We ran HSE06 on a (110) film of Ir2ZnAl (about 13 Å thick) and found that its WF is 4.90 eV.

We ran r2SCAN on the (11-20) face of rhombohedral In3GaN4 (R-3m, No. 166) (d_slab = 4.8 Å) (remark: doubtful) and found that its WF is 4.67 eV.

We ran HSEsol on the (001) face of cubic lanthanum monoxide (I-43m, No. 217) (d_slab = 11.1 Å) and found that its WF is 2.39 eV.

When the (11-20) face of rhombohedral SrHfP2 (R3m, No. 160) (d_slab = 11.5 Å) is calculated with PBEsol, the WF is 3.47 eV.

When the (100) face of monoclinic IrCu (C2/m, No. 12) (d_slab = 10.7 Å) is calculated with vdW-DF, the WF is 5.19 eV.

We ran PBEsol on the (101) face of tetragonal PtIn2 (I4/mcm, No. 140) (d_slab = 4.2 Å) and found that its WF is 4.37 eV.

We ran PBEsol on the (010) face of monoclinic AlCu (P21/m, No. 11) (d_slab = 6.0 Å) (remark: doubtful) and found that its WF is 4.72 eV.

We ran optPBE-vdW on the (100) face of monoclinic Cd4HgO5 (C2/m, No. 12) (d_slab = 14.4 Å) and found that its WF is 4.95 eV.

When the (100) surface of HfTa2Ge2 (P4/mbm) (10.4 Å film) is calculated with LDA, the WF is 4.72 eV.

When the (10-10) face of kotulskite (palladium monotelluride) (d_slab = 7.2 Å) is calculated with HSE06 (remark: doubtful), the WF is 4.90 eV.

When the (11-20) face of trigonal Sc2AuGa3 (P3m1, No. 156) (d_slab = 6.5 Å) is calculated with PBEsol, the WF is 4.32 eV.

We ran HSE06 on the (10-10) face of hexagonal Pd6SnSb2 (P-62m, No. 189) (d_slab = 19.3 Å) and found that its WF is 4.66 eV.

When the (10-10) face of rhombohedral Ca4RhAu3 (R-3m, No. 166) (d_slab = 7.2 Å) is calculated with N12, the WF is 2.58 eV.

We ran r2SCAN on the (101) face of tetragonal WNi3Zn2 (P4/mmm, No. 123) (d_slab = 7.7 Å) and found that its WF is 4.47 eV.

We ran PBEsol on the (110) face of tetragonal BeGeSb2 (I-42d, No. 122) (d_slab = 8.2 Å) (remark: doubtful) and found that its WF is 4.65 eV.

When the (010) face of orthorhombic PdIn2 (Fddd, No. 70) (d_slab = 7.4 Å) is calculated with r2SCAN, the WF is 4.22 eV.

We ran r2SCAN+SOC on the (101) face of tetragonal La5In3 (I4/mcm, No. 140) (d_slab = 13.8 Å) and found that its WF is 3.16 eV.

When the (10-10) face of hexagonal Pd2Sn (P-62m, No. 189) (d_slab = 19.2 Å) is calculated with HSE06, the WF is 4.62 eV.

We ran HSEsol on the (111) face of cubic RhNi3 (Pm-3m, No. 221) (d_slab = 4.1 Å) (remark: doubtful: the run may have ended in a false, metastable or unconverged electronic or spin state) and found that its WF is 4.77 eV.

We ran HSE06 on the (11-20) face of rhombohedral LaY4Al2 (R-3m, No. 166) (d_slab = 8.0 Å) and found that its WF is 3.43 eV.

We ran PBEsol on the (001) surface of Ba2NbO4 (I4/mmm) (6.6 Å film) and found that its WF is 2.09 eV.

We ran r2SCAN on the (100) face of tetragonal MgScHf (P4/nmm, No. 129) (d_slab = 7.9 Å) and found that its WF is 3.25 eV.

When a (010) film of Hf2CuGe (≈8-Å-thick layer with the outermost Cu substituted by Ni, indices in the ordered crystal's lattice basis) is calculated with HSE06, the WF is 3.80 eV.

As measured, Nb3B4 (Immm) has a work function of 3.89 eV (298 K). When the (100) face of orthorhombic Nb3B4 (Immm, No. 71) (d_slab = 6.3 Å) is calculated with r2SCAN, the WF is 4.11 eV.